DFT results

| formula | symmetry | case | theory | remark | surface energy [J/m2] |
|---|---|---|---|---|---|
| RhO2 | Pa-3 | (111) surface, 8.3 Å film | PBEsol | - | 1.51 |
| ScRhCoIn (110) surface | F4̄3m | 11.0 Å thick film | SevenNet-0 (machine-learned potential) | - | 1.41 |
| RbBeI₃ (001) surface | C2/m | 6.0 Å thick film | PET-OMAD-S (machine-learned potential) | - | 0.03 |
| LiCaGaF₆ (112̄0) surface | P312 | 7.6 Å thick film | r2SCAN+D3(BJ)-ATM+SOC | - | 0.87 |
| ZrPtGe (010) surface | Pnma | 4.0 Å thick film | HSE06 | doubtful: it includes the strain energy of another functional's geometry | 1.87 |
| Hf₆FeNi (100) surface | I4/mmm | 11.2 Å thick film | vdW-DF3-opt1 | doubtful: it includes the strain energy of another functional's geometry | 1.87 |
| LuPO4 | I41/a | (001) surface, 8.2 Å film | WC | doubtful: it includes the strain energy of another functional's geometry | 0.93 |
| Y₂Fe₃Al (101̄0) surface | P6₃/mmc | 13.4 Å thick film | PBEsol | - | 1.57 |
| SrCa₅Se₆ (010) surface | C2/m | 12.6 Å thick film | r2SCAN+D3(BJ) | - | 1.06 |
| CaY3 | P63/mmc | (0001) surface, 11.4 Å film | PBEsol | - | 0.96 |
| Ti5Mo3 | P4/mmm | (110) surface, 6.7 Å film | PBEsol | - | 2.27 |
| TaPt₂Ni (100) surface | Pmmn | 4.4 Å thick film | BLYP | doubtful: it includes the strain energy of another functional's geometry | 1.47 |